Simulation summary

1. c-BN, sulfur-silicon pair (S<sub>N</sub>–Si<sub>B</sub>), charge-state-specific ground-state geometry: DFT-HSE06 (remark: the pair may not be bound; not checked against measurements) lowest principal value of the elastic dipole (positive if it expands the crystal) (charge +2, Fermi level at the valence band top) 38.7 eV, middle principal value of the elastic dipole (positive if it expands the crystal) (charge +2, Fermi level at the valence band top) 43.5 eV, highest principal value of the elastic dipole (positive if it expands the crystal) (charge +2, Fermi level at the valence band top) 43.5 eV